Mo in Im-3m, no. 229, substitutional Al-Ti pair (both on Mo sites), 108-site supercell, 5.23 Å apart, on lattice sites 5.23 Å apart, sharing no host neighbours
functional: DFT-r2SCAN
relaxation volume difference ΔΩ<sub>rel</sub> (pair minus sum of isolated defects): 0.0 Å^3
maximum host-atom displacement: 0.05 Å
partial charge on aluminum from Bader analysis: 1.04 e
minimum Al-Mo distance: 2.76 Å
offset Δr(Al) from the lattice site: 0.00 Å
partial charge on titanium from Bader analysis: 1.21 e

Cu in Fm-3m, no. 225, substitutional Ni-P pair (both on Cu sites), 108-site supercell, 2.29 Å apart, on lattice sites 2.53 Å apart, sharing 4 host neighbours
functional: DFT-r2SCAN
relaxation volume difference ΔΩ<sub>rel</sub> (pair minus sum of isolated defects): -0.2 Å^3
maximum host-atom displacement: 0.04 Å
partial charge on nickel from Bader analysis: -0.03 e
minimum Ni-Cu distance: 2.51 Å
offset Δr(Ni) from the lattice site: 0.09 Å
partial charge on phosphorus from Bader analysis: -0.52 e